r²SCAN predicts that Sr7Zr(BO3)6(31-42) (R-3, No. 148) (outermost layer 2 O, subsurface O) has a filled surface states above valence top of 1.31 eV, an empty surface states below conduction bottom of 0.30 eV and a tensile surface stress averaged over directions of 0.7 N/m. r²SCAN gives Hf2ZrN4(130) (Cmcm, No. 63) (outermost layer N, subsurface Zr) a filled surface states above valence top of 0.20 eV and a tensile surface stress averaged over directions of 2.2 N/m. r²SCAN gives the (102) surface of LaVO4 (P21/c) (ending in 2 O (out of LaVO4) over LaVO2 (out of LaVO4) and LaVO4) a filled surface states above valence top of 0.84 eV and a tensile surface stress averaged over directions of 0.4 N/m. r2SCAN+rVV10 predicts that the (10-11) surface of Cs3Nb2Br9 (P63/mmc) (ending in Br over Cs) has a filled surface states above valence top of 0.25 eV, an empty surface states below conduction bottom of 0.21 eV and a tensile surface stress averaged over directions of 0.0 N/m.